First-principles data

Q: What does DFT (r2SCAN) give for TiV2Ga in Ama2?
A: The ħω_p is 1.77 eV, the root mean square (RMS) electron velocity on the Fermi surface is 1.50 ×10⁵ m/s, the product of resistivity and mean free path is 25.6 ×10⁻¹⁶ Ω m², the ω$_{p}$,min is 1.66 eV, the maximum Drude plasma frequency is 1.86 eV and the product of bulk resistivity and mean free path (ρ$_{0λ}$) along the optimal axis is 23.5 ×10⁻¹⁶ Ω m².

Task: estimate the DFT (r2SCAN) result for Ti$_{5}$Nb$_{5}$Sn$_{6}$ in Amm2, #38.
Answer: ħω_p 2.28 eV, root mean square (RMS) electron velocity on the Fermi surface 2.66 ×10⁵ m/s, product of resistivity and mean free path 27.4 ×10⁻¹⁶ Ω m², ω$_{p}$,min 1.23 eV, maximum Drude plasma frequency 3.51 eV and product of bulk resistivity and mean free path (ρ$_{0λ}$) along the optimal axis 12.4 ×10⁻¹⁶ Ω m²